At the PET-MAD-S 1.6 (machine-learned potential) level, rock-salt AgF [Fm-3m] (+2.25% biaxial strain in the (001) plane) shows an energy relative to the unstrained cell of 2.936 meV/atom and a mean in-plane stress, positive in tension of 1.229 GPa.
According to PW91, ordered W₀.₅Mo₀.₅O₃ [Fm3̄m, #225] (+3% biaxial strain parallel to (001), zero out-of-plane strain) has an energy relative to the unstrained cell of 39.75 meV/atom and a mean in-plane stress, positive in tension of 14.77 GPa.
According to MACE-MPA-0 (machine-learned potential), ZrNiSi₂ [Pmn2₁, #31] (ε_biax = +1% in the (001) plane) has an energy relative to the unstrained cell of 2.262 meV/atom and a mean in-plane stress, positive in tension of 2.529 GPa.
According to r2SCAN meta-GGA, InAl₅N₆ [Cm, #8] (ε_biax = -1.2% in the (100) plane) has an energy relative to the unstrained cell of 3.956 meV/atom and a mean in-plane stress, positive in tension of -4.576 GPa.